HO2V (space group Pmn21) by r²SCAN+U+rVV10 → density 4.25 g/cm³ [lab value: HO2V (montroseite, Pnma): density 4 g/cm³]
Li2Cu2O3 (space group C2/m) by r²SCAN → density 4.68 g/cm³, cohesive energy 4.06 eV/atom
BaN2Zr (space group R-3m), spin-restricted by r²SCAN → density 6.69 g/cm³, cohesive energy 5.67 eV/atom, states at Fermi level 0.03 per eV per atom
K3YIr2O9 (space group P-6m2) by r²SCAN → density 5.54 g/cm³, energy above competing phases 59 meV/atom, cohesive energy 4.73 eV/atom
F2FeO2Sn (space group Pmn21) by r²SCAN+U → density 5.54 g/cm³, energy above competing phases 23 meV/atom
CuF6Fe2 (space group P-1) by r²SCAN+U → density 4.52 g/cm³, energy above competing phases 97 meV/atom
Na3Mg2NbO6 (space group C2/m) by r²SCAN → density 3.89 g/cm³, energy above competing phases 18 meV/atom, cohesive energy 5.11 eV/atom
Na2O2 (space group P-62m) by r²SCAN → density 2.67 g/cm³, energy above competing phases -83 meV/atom, cohesive energy 3.16 eV/atom [lab value: density 2.55 g/cm³ (hexagonal)]
NaBaSb (space group Pnma) by r²SCAN → density 4.43 g/cm³, energy above competing phases -72 meV/atom, cohesive energy 2.95 eV/atom
CsF6Fe2 (space group Imma) by r²SCAN+U → density 4.11 g/cm³, energy above competing phases -18 meV/atom
CsFeCuAs2 (space group P4/nmm) by r²SCAN → density 5.50 g/cm³, energy above competing phases 72 meV/atom, cohesive energy 3.29 eV/atom, states at Fermi level 0.52 per eV per atom
Li2BaPb (space group Fm-3m) by r²SCAN → density 5.61 g/cm³, energy above competing phases 48 meV/atom, cohesive energy 2.49 eV/atom, states at Fermi level 0.08 per eV per atom
AsFeO4 (space group I-4) by GGA-PBE → density 2.85 g/cm³, cohesive energy 4.60 eV/atom [lab value: AsFeO4 (monoclinic, P21/c): density 4.32 g/cm³ (single crystal, specific gravity)]
Li3Bi (space group R-3m) by r²SCAN → density 4.91 g/cm³, energy above competing phases 68 meV/atom, cohesive energy 2.32 eV/atom [lab value: Li3Bi (cubic, Fm-3m): density 5.03 g/cm³ (X-ray)]
BaBiS2Te (space group P21/m) by r²SCAN+rVV10 → density 6.02 g/cm³, energy above competing phases 39 meV/atom, cohesive energy 3.85 eV/atom, states at Fermi level 0.19 per eV per atom
CaF6Zn2 (space group P63/mcm) by r²SCAN → density 4.01 g/cm³, energy above competing phases 32 meV/atom, cohesive energy 4.25 eV/atom